{"formula": "single manganese adatom on copper (100) subjected to 3% in-plane biaxial compression", "xc": "r2SCAN+rVV10", "nearest Cu neighbor distance in the transition-state geometry of the most favorable hop [Å]": 2.40, "elevation above the unadsorbed surface's outermost atom at the activated state of the easiest hop [Å]": 1.98, "Bader charge at the saddle point of the lowest-barrier hop [e]": 0.54, "absolute Hirshfeld spin moment of the adatom at the saddle point of the easiest hop [Bohr magnetons]": 4.93}